Computed values

| crystal | symmetry | method | remark | enthalpy of mixing ΔH_mix from the R3m end members In2GaAlAs4 and In2GaAlSb4 [meV/atom] |
|---|---|---|---|---|
| In4Ga2Al2Sb3As5 | Pm, #6 | GGA-PBE | doubtful: it includes the strain energy of another functional's geometry | 30.13 |